Computed values

compound; symmetry; system; method; result; experiment
SrSiO3; Pm-3m; nonmagnetic calculation; DFT-PBE; "crystal density 5.40 g/cm³; cohesion energy 5.80 eV atom⁻¹"; SrSiO3 (hexagonal SrSiO3): density 3.65 g/cm³ (single crystal)
Zr3Pt4Sb4; I-42m; -; HISS; "computed HISS band gap 1.58 eV; computed excess of the smallest direct bandgap over the fundamental bandgap at the HISS level 0.42 eV"; -